Computed values

Q: What does SevenNet-l3i5 (machine-learned potential) give for AgTl4AlSe8 (#111)?
A: The isotropic shear modulus μ (Hill approximation) is 7.24 GPa, the VRH Young's modulus is 19.34 GPa, the elastic stiffness constant C11 is 28.45 GPa, the elastic stiffness constant C12 is 17.35 GPa, the elastic stiffness constant C13 is 16.57 GPa and the elastic stiffness constant C33 is 21.53 GPa.